- Li<sub>2</sub>SiO<sub>3</sub> (space group Cmc2<sub>1</sub>): PBEsol+D3(BJ) (remark: doubtful: it includes the strain energy of another functional's geometry) formation energy -2.59 eV/atom [lab value: formation enthalpy -1648.1 kJ/mol (298 K)]
- Sr<sub>4</sub>Pd<sub>4</sub>Au<sub>4</sub>As<sub>4</sub>BiSb<sub>3</sub> (space group I4mm): HSE06 formation energy -0.70 eV/atom
- NbCoTe<sub>2</sub> (space group Cmce): HSE06+D3(BJ) (remark: doubtful: it includes the strain energy of another functional's geometry) formation energy -0.29 eV/atom
- VMo<sub>3</sub> (space group Immm): PET-MAD-S 1.6 (machine-learned potential) formation energy -0.11 eV/atom